Computed values

Q: What does transition-state theory on rev-vdW-DF2//r2SCAN+rVV10 give for B2H6 adsorbed on bare Si(100) slab with buckled Si–Si dimers in p(2×2) periodicity (in-plane cell area 1.18 nm²) (remark: this method missed its lab check on desorption)?
A: The Arrhenius activation energy of molecular desorption at 250 °C is 0.32 eV, the log10 of the molecular desorption rate constant in s⁻¹ at 150 °C is 11.6, the log10 of the molecular desorption rate constant in s⁻¹ at 250 °C is 12.4 and the log10 of the molecular desorption rate constant in s⁻¹ at 350 °C is 12.9.

Task: estimate the transition-state theory on rev-vdW-DF2//r2SCAN+rVV10 result for H2 adsorbed on a full inhibitor layer of CF3COOH (bound by CF3COOH + OH* → C2O2F3* + H2O; 0.7 per nm²) on methyl-functionalized amorphous SiO₂ (model of SiOCH) with 2.8 Si-CH₃/nm² and 1.4 OH/nm² (in-plane cell area 1.45 nm²) (remark: r2SCAN+rVV10 missed its lab check on layers' densities and losses; one patch of a glass that a learned potential made; the slab may have a lower form).
Answer: Arrhenius activation energy of molecular desorption at 250 °C 0.01 eV, log10 of the molecular desorption rate constant in s⁻¹ at 150 °C 11.9, log10 of the molecular desorption rate constant in s⁻¹ at 250 °C 11.9, log10 of the molecular desorption rate constant in s⁻¹ at 350 °C 11.9 and log10 of the molecular desorption rate constant in s⁻¹ at 450 °C 11.9

Task: estimate the transition-state theory on r2SCAN+rVV10 result for tricarbonyl(1,3-cyclohexadiene)ruthenium adsorbed on amorphous Ta₂O₅ surface bearing 4.7 OH groups per nm² (in-plane cell area 1.27 nm²) (remark: not checked against measurements; one patch of a glass that a learned potential made; the slab has a lower form).
Answer: Arrhenius activation energy of molecular desorption at 250 °C 1.00 eV, log10 of the desorption prefactor of the molecularly adsorbed species in s⁻¹ at 250 °C 18.3, log10 of the molecular desorption rate constant in s⁻¹ at 150 °C 6.4, log10 of the molecular desorption rate constant in s⁻¹ at 250 °C 8.7, log10 of the molecular desorption rate constant in s⁻¹ at 350 °C 10.2 and log10 of the molecular desorption rate constant in s⁻¹ at 450 °C 11.3

Task: estimate the transition-state theory on optB88-vdW//r2SCAN+rVV10 result for tetrakis(dimethylamido)titanium adsorbed on a full inhibitor layer of acetic acid (bound by AcOH + NH2* → C2H3O2* + NH3; 4.3 per nm²) on amorphous Si₃N₄ with 4.3 NH₂ and 4.3 NH per 100 Å² of surface (in-plane cell area 1.16 nm²) (remark: not checked against measurements; one patch of a glass that a learned potential made; the slab has a lower form; with estimated vibrations).
Answer: Arrhenius activation energy of molecular desorption at 250 °C 1.00 eV, log10 of the molecular desorption rate constant in s⁻¹ at 150 °C 6.9, log10 of the molecular desorption rate constant in s⁻¹ at 250 °C 9.2 and log10 of the molecular desorption rate constant in s⁻¹ at 350 °C 10.7

Task: estimate the transition-state theory on rev-vdW-DF2//r2SCAN+rVV10 result for (diethylamino)trimethylsilane adsorbed on amorphous Al₂O₃ surface bearing 7.2 OH groups per nm² (in-plane cell area 1.11 nm²) (remark: not checked against measurements; one patch of a glass that a learned potential made; the slab has a lower form).
Answer: Arrhenius activation energy of molecular desorption at 250 °C 0.90 eV, log10 of the molecular desorption rate constant in s⁻¹ at 150 °C 8.1, log10 of the molecular desorption rate constant in s⁻¹ at 250 °C 10.2, log10 of the molecular desorption rate constant in s⁻¹ at 350 °C 11.6 and log10 of the molecular desorption rate constant in s⁻¹ at 450 °C 12.6

Q: What does transition-state theory on optB88-vdW//r2SCAN+rVV10 give for bis(tert-butylimido)bis(dimethylamido)molybdenum adsorbed on a full inhibitor layer of aniline (bound by aniline → C6H6N* + ½ H2; 2.6 per nm²) on bare Mo(110) (1.54 nm² cell) (remark: not checked against measurements; with estimated vibrations)?
A: The Arrhenius activation energy of molecular desorption at 250 °C is 0.97 eV, the log10 of the molecular desorption rate constant in s⁻¹ at 150 °C is 8.1, the log10 of the molecular desorption rate constant in s⁻¹ at 250 °C is 10.3 and the log10 of the molecular desorption rate constant in s⁻¹ at 350 °C is 11.8.

Q: What does transition-state theory on optB88-vdW//r2SCAN+rVV10 give for HfCl4 adsorbed on a full inhibitor layer of butanal (bound by butanal → C4H7O* + ½ H2; 3.8 per nm²), less one molecule per cell, on bare Ru(0001) (1.57 nm² cell) (remark: not checked against measurements; the inhibitors move aside, over an unknown barrier; with estimated vibrations)?
A: The Arrhenius activation energy of molecular desorption at 250 °C is 2.03 eV, the log10 of the molecular desorption rate constant in s⁻¹ at 150 °C is -6.6, the log10 of the molecular desorption rate constant in s⁻¹ at 250 °C is -1.9 and the log10 of the molecular desorption rate constant in s⁻¹ at 350 °C is 1.2.

Q: What does transition-state theory on r2SCAN+rVV10 give for bis(ethylcyclopentadienyl)ruthenium adsorbed on a full inhibitor layer of benzotriazole (bound by benzotriazole → C6H4N3* + ½ H2; 4.7 per nm²), less one molecule per cell, on clean Cu(111) (in-plane cell area 1.48 nm²) (remark: not checked against measurements; with estimated vibrations)?
A: The Arrhenius activation energy of molecular desorption at 250 °C is 0.58 eV, the log10 of the desorption prefactor of the molecularly adsorbed species in s⁻¹ at 250 °C is 18.2, the log10 of the molecular desorption rate constant in s⁻¹ at 150 °C is 11.4 and the log10 of the molecular desorption rate constant in s⁻¹ at 250 °C is 12.7.

Task: estimate the transition-state theory on rev-vdW-DF2//r2SCAN+rVV10 result for MoCl5 adsorbed on a full inhibitor layer of bis(dimethylamino)dimethylsilane (bound by SiMe2(NMe2)2 + H* → SiC4H12N* + C2H7N; 1.9 per nm²), less one molecule per cell, on disordered RuO₂/Ru(0001) with 3.8 OH nm⁻², a stand-in for ruthenium's native oxide (in-plane cell area 1.57 nm²) (remark: not checked against measurements; its electronic state is in doubt; one patch of a glass that a learned potential made; with estimated vibrations).
Answer: Arrhenius activation energy of molecular desorption at 400 °C 2.65 eV, log10 of the molecular desorption rate constant in s⁻¹ at 250 °C -6.5, log10 of the molecular desorption rate constant in s⁻¹ at 400 °C -0.8 and log10 of the molecular desorption rate constant in s⁻¹ at 550 °C 2.8

Q: What does transition-state theory on HSE06-D3(BJ)//r2SCAN+rVV10 give for bis(ethylcyclopentadienyl)ruthenium adsorbed on a full inhibitor layer of butanethiol (bound by BuSH + OH* → C4H9S* + H2O; 3.0 per nm²) on hydroxylated monoclinic ZrO2(-111), with 4.5 bridging OH per nm² (1.33 nm² cell) (remark: not checked against measurements; with estimated vibrations)?
A: The Arrhenius activation energy of molecular desorption at 250 °C is 0.80 eV, the log10 of the molecular desorption rate constant in s⁻¹ at 150 °C is 8.7, the log10 of the molecular desorption rate constant in s⁻¹ at 250 °C is 10.5 and the log10 of the molecular desorption rate constant in s⁻¹ at 350 °C is 11.8.

Task: estimate the transition-state theory on ωB97M-V//r2SCAN+rVV10 result for bis(tert-butylimido)bis(dimethylamido)molybdenum adsorbed on amorphous TiO₂ surface bearing 4.1 OH groups per nm² (in-plane cell area 1.46 nm²) (remark: not checked against measurements; one patch of a glass that a learned potential made).
Answer: Arrhenius activation energy of molecular desorption at 250 °C 1.81 eV, log10 of the molecular desorption rate constant in s⁻¹ at 150 °C 2.9, log10 of the molecular desorption rate constant in s⁻¹ at 250 °C 7.0, log10 of the molecular desorption rate constant in s⁻¹ at 350 °C 9.8 and log10 of the molecular desorption rate constant in s⁻¹ at 450 °C 11.8

Task: estimate the transition-state theory on rev-vdW-DF2//r2SCAN+rVV10 result for (cyclopentadienyl)tris(dimethylamido)hafnium adsorbed on a full inhibitor layer of acetic acid (bound by AcOH + OH* → C2H3O2* + H2O; 6.7 per nm²) on amorphous HfO2 with 6.7 OH per nm² (1.19 nm² cell) (remark: not checked against measurements; one patch of a glass that a learned potential made; with estimated vibrations).
Answer: Arrhenius activation energy of molecular desorption at 250 °C 0.69 eV, log10 of the molecular desorption rate constant in s⁻¹ at 150 °C 10.9 and log10 of the molecular desorption rate constant in s⁻¹ at 250 °C 12.5

Q: What does transition-state theory on rev-vdW-DF2//r2SCAN+rVV10 give for HfCl4 adsorbed on a full inhibitor layer of butanoic acid (bound by nPrCOOH → C4H7O* + O* + ½ H2; 4.0 per nm²), less one molecule per cell, on clean W(110) (in-plane cell area 1.48 nm²) (remark: not checked against measurements; with estimated vibrations)?
A: The Arrhenius activation energy of molecular desorption at 250 °C is 1.65 eV, the log10 of the molecular desorption rate constant in s⁻¹ at 150 °C is -1.4, the log10 of the molecular desorption rate constant in s⁻¹ at 250 °C is 2.4 and the log10 of the molecular desorption rate constant in s⁻¹ at 350 °C is 4.9.

Task: estimate the transition-state theory on r2SCAN+rVV10 result for bis(ethylcyclopentadienyl)ruthenium adsorbed on a full inhibitor layer of ethanol (bound by EtOH + OH* → C2H5O* + H2O; 5.6 per nm²), less one molecule per cell, on Cu₂O(100) slab with 5.6 bridge-bonded OH per nm² (native Cu oxide model) (in-plane cell area 1.43 nm²) (remark: not checked against measurements; with estimated vibrations).
Answer: Arrhenius activation energy of molecular desorption at 250 °C 0.65 eV, log10 of the desorption prefactor of the molecularly adsorbed species in s⁻¹ at 250 °C 18.2, log10 of the molecular desorption rate constant in s⁻¹ at 150 °C 10.5, log10 of the molecular desorption rate constant in s⁻¹ at 250 °C 12.0 and log10 of the molecular desorption rate constant in s⁻¹ at 350 °C 13.0

Task: estimate the transition-state theory on r2SCAN+rVV10 result for MoO2Cl2 adsorbed on a full inhibitor layer of hexamethyldisilazane (bound by SiMe3(NHSiMe3) → Si2C6H18N* + ½ H2; 1.7 per nm²) on pristine TiN(100) (in-plane cell area 1.78 nm²) (remark: not checked against measurements; its electronic state is in doubt; with estimated vibrations).
Answer: Arrhenius activation energy of molecular desorption at 400 °C 3.62 eV, log10 of the desorption prefactor of the molecularly adsorbed species in s⁻¹ at 400 °C 19.1, log10 of the molecular desorption rate constant in s⁻¹ at 250 °C -15.8, log10 of the molecular desorption rate constant in s⁻¹ at 400 °C -8.0 and log10 of the molecular desorption rate constant in s⁻¹ at 550 °C -3.1

Q: What does transition-state theory on rev-vdW-DF2//r2SCAN+rVV10 give for MoCl5 adsorbed on amorphous MoO3 with 4.1 OH per nm² (a model of molybdenum's native oxide) (1.46 nm² cell) (remark: not checked against measurements; one patch of a glass that a learned potential made)?
A: The Arrhenius activation energy of molecular desorption at 250 °C is 0.91 eV, the log10 of the molecular desorption rate constant in s⁻¹ at 150 °C is 6.6, the log10 of the molecular desorption rate constant in s⁻¹ at 250 °C is 8.7, the log10 of the molecular desorption rate constant in s⁻¹ at 350 °C is 10.1 and the log10 of the molecular desorption rate constant in s⁻¹ at 450 °C is 11.1.

Q: What does transition-state theory on HSE06-D3(BJ)//r2SCAN+rVV10 give for SiH3Cl adsorbed on a-Si₂N₂O with NH₂, OH and NH surface densities of 1.7, 3.4 and 3.4 nm⁻² (in-plane cell area 1.18 nm²) (remark: not checked against measurements; one patch of a glass that a learned potential made; the slab has a lower form)?
A: The Arrhenius activation energy of molecular desorption at 250 °C is 0.40 eV, the log10 of the molecular desorption rate constant in s⁻¹ at 150 °C is 11.0, the log10 of the molecular desorption rate constant in s⁻¹ at 250 °C is 11.9, the log10 of the molecular desorption rate constant in s⁻¹ at 350 °C is 12.5 and the log10 of the molecular desorption rate constant in s⁻¹ at 450 °C is 12.9.

Task: estimate the transition-state theory on HSE06-D3(BJ)//r2SCAN+rVV10 result for methoxo(methyl)bis(methylcyclopentadienyl)hafnium adsorbed on AlN(0001) with 0.75 ML NH₂ + 0.25 ML NH₃ on the surface Al atoms (in-plane cell area 1.00 nm²) (remark: not checked against measurements; the polar slab has an unscreened field).
Answer: Arrhenius activation energy of molecular desorption at 250 °C 0.80 eV, log10 of the molecular desorption rate constant in s⁻¹ at 150 °C 8.5, log10 of the molecular desorption rate constant in s⁻¹ at 250 °C 10.4, log10 of the molecular desorption rate constant in s⁻¹ at 350 °C 11.6 and log10 of the molecular desorption rate constant in s⁻¹ at 450 °C 12.5